Simulation summary

Crystal  Symmetry  Method  Mean atomic volume [Å^3/atom]
MgCd2HgS4  P3m1  TM  24.7